Computed values

Within LAK on r²SCAN geometries, GaAs:Al (F-43m, N_Al = 3.4×10²⁰ cm⁻³, 1.56% of Ga sites) (without spin-orbit coupling, periodic arrangement of neutral dopant atoms, undoped bulk r2SCAN cell dimensions) (remark: the same calculation in HSE06 missed its lab check) is found to have a calculated change in the gap between the host-like VBM and CBM on doping of 0.021 eV.
Within r²SCAN+rVV10, the reaction GaCl3(g) + H* → GaCl2* + HCl(g) (exchange with a surface group; the two bonds swap partners) at a surface Ge atom on H-covered Ge(111) (1.25 nm² cell) is found to have a zero-point energy correction to the activation energy from the adsorbed state of -0.08 eV, a ZPE correction to the apparent activation barrier, measured from the separated reactants of -0.08 eV, a zero-point correction to E_ads before reaction of 0.00 eV and a zero-point vibrational energy (ZPVE) correction to the reaction energy between separated reactants and separated products of -0.03 eV.
Within RPBE, a single Re adatom on Ti(0001) (unreacted with the surface) (remark: the same calculation in r2SCAN+rVV10 missed its lab check; the slab's magnetism may be an artefact) is found to have an energy required to remove the adatom from the surface to vacuum as a free atom of 5.89 eV.
The band of the bend of SiH bonded to three Si (the higher in wavenumber of 2 such; one mode per cell) at the reacting site after the step BH3(g) → BH2* + H* (at the two atoms of one dimer (bare Si and bare Si)) on bare Si(001) slab with the (2×1) reconstruction (computational cell 2.4 nm² in area) was studied in r²SCAN+rVV10 (remark: not checked against measurements; the product may have lower forms), where its IR intensity per cell with the field normal to the surface equals 0.0 km/mol.